Simulation summary

| Crystal | Space group | System | Method | Remark | Net magnetic moment [μB per atom] |
|---|---|---|---|---|---|
| FePdNi4 | C2/m | (110) surface, 9.6 Å film | DFT (LDA) | - | 1.0 |
| MnC2O6 | R-3 | - | MS-B86bl | - | 0.3 |
| RuCo2GeSi2 | P4mm | - | hybrid DFT (HSE06) | - | 0.3 |
| MnIr2Ga4 | C2/m | - | DFT (r2SCAN) | - | 0.5 |
| (110)-oriented NaMnSi₂O₆ pyroxene surface | - | 12.6 Å thick | BLYP | - | 0.4 |
| rhombohedral RbMoCl₆ | R3̄m | - | hybrid DFT (HSE06) | - | 0.1 |
| (010)-oriented monoclinic Ca₅MnP₄ surface | Cm | 4.0 Å thick | r2SCAN+rVV10 | not the ground state | 0.5 |
| GdS2 | P21/c | - | hybrid DFT (HSE06) | - | 2.3 |
| (100)-oriented orthorhombic VBiO₃ surface | Pnma | 11.2 Å thick | DFT (r2SCAN) | - | 0.4 |
| (001)-oriented monoclinic IrCo₂ surface | C2/m | 5.8 Å thick | PBEsol+SOC | - | 1.3 |
| Mn₂Ag₂AlS₆ | - | (010) film, thickness: approx. 10 Å, indexing: ordered cell, substitution: Te for outermost S | hybrid DFT (HSE06) | - | 0.5 |
| triclinic Ba₃FeC₄ | P1̄ | - | hybrid DFT (HSE06) | - | 0.2 |
| (010)-oriented orthorhombic Mn₅Fe surface | Cmmm | 10.6 Å thick | DFT (PBEsol) | doubtful: the cells may be in different spin or electronic states, so their differences needn't come from the stated change | 0.5 |
| tetragonal CaMnFeGe₂ | I4̄m2 | - | hybrid DFT (HSE06) | - | 1.3 |
| MnCr2O8 | P-3 | sheet, 2 layers | DFT (LDA) | - | 0.3 |
| MnTiF6 | Fm-3m | (001) surface, 15.8 Å film | r2SCAN+rVV10 | - | 0.6 |
| (112̄0)-oriented hexagonal Ir₃Co surface | P6̄m2 | 6.7 Å thick | optB88-vdW | - | 0.5 |
| (100)-oriented orthorhombic Fe₃Ni₂ surface | Pmna | 4.0 Å thick | DFT (r2SCAN) | - | 2.0 |
| Co7Ga3 | C2/m | (010) surface, 6.0 Å film | DFT (PBEsol) | - | 0.9 |
| (101)-oriented tetragonal V₄GaGe surface | P4/mmm | 11.7 Å thick | DFT (PBEsol) | - | 0.2 |
| TaNb₂W₂Mo | - | (100) film, thickness: approx. 10 Å, indexing: ordered cell, substitution: Co for outermost Mo | DFT (PBEsol) | - | 0.1 |
| tetragonal Sr₂CuGe₂O₇ | P4̄2₁m | - | DFT (PBEsol) | - | 0.1 |
| Mn₄GaAl | - | (100) film, ~8 Å thick ({110} of the parent tetragonal lattice), outermost Al replaced by In | DFT (PBEsol) | doubtful | 0.0 |
| (100)-oriented tetragonal RuIr₂Co surface | I4/mmm | 7.5 Å thick | hybrid DFT (HSE06) | - | 1.0 |
| (112̄0)-oriented rhombohedral KUF₆ surface | R3̄ | 3.8 Å thick | LDA+U | - | 0.1 |
| HfVO4 | P2/c | (010) surface, 5.1 Å film | DFT (PBEsol) | - | 0.2 |
| tetragonal FePd₃Ni₄ | I4/mmm | - | hybrid DFT (HSE06) | - | 0.9 |
| (112̄0)-oriented hexagonal MnNiSn surface | P6₃/mmc | 4.3 Å thick | DFT (r2SCAN) | - | 1.5 |
| (100)-oriented tetragonal Mn₂FeCo surface | I4/mmm | 6.9 Å thick | hybrid DFT (HSE06) | - | 3.1 |
| tetragonal TbCuSb₂ | P4/nmm | - | MS-B86bl | - | 1.5 |
| Mn₂Rh₃Ge | - | (010) film, thickness: approx. 13 Å, indexing: ordered cell, substitution: Fe for outermost Mn | DFT (r2SCAN) | - | 1.5 |
| (100)-oriented tetragonal MnNiCu₂ surface | I4/mmm | 7.0 Å thick | DFT (r2SCAN) | - | 1.2 |